Calculated properties

At the MACE-MPA-0 (machine-learned potential) level, ordered Si0.5Ge0.5 in P3m1 shows a second-order elastic constant C44 of 40.18 GPa.